First-principles data

Calculations on tetragonal VNbRh6 in P4/mmm with GGA-PBEsol yield an average DOS within approximately ±0.2 eV of the Fermi level of 0.539 states/eV per atom, a modulus of rigidity (Hill average) of 169.0 GPa, a Hill-averaged Young's modulus of 423.3 GPa, a C11 of 532.3 GPa, a C12 of 120.9 GPa and a C13 of 202.1 GPa.